Computed values

r2SCAN predicts that Ni-site Cu (14-fold site) in ScNi5Al4 [P4/mmm] (on 1 of 20 sublattice sites) has a N(E) within ~0.4 eV of EF of 0.468 states/eV per atom. TPSS predicts that IrSn2 [Fm-3m] has a N(E) within ~0.4 eV of EF of 0.435 states/eV per atom. HSE06 predicts that a neutral vacancy on the Mn sublattice (4-fold site) in cubic quadruple perovskite LaMn7O12 (supercell size: 40 atoms) has a N(E) within ~0.4 eV of EF of 0.105 states/eV per atom, a DOS spin polarization near EF of 100 %, a M_tot per cell of 49 μ_B and a maximum site-projected spin moment of 3.676 μ_B. MGGAC gives NbPdGe [P-62m] a N(E) within ~0.4 eV of EF of 0.693 states/eV per atom.